DFT results

Q: What does r2SCAN give for cleavage through a sheet of W on Al sites in the (111) plane of Al [Fm-3m] (3.63 W per nm² or 1 per 4 primitive cells of the plane, neutral cell, cut between atomic planes 2.30 Å apart)?
A: The rigid-body separation energy E$_{sep}$ at a crack opening of 2.2 Å is 2.104 J m⁻² and the ideal work of separation (rigid, fully separated) is 2.337 J m⁻².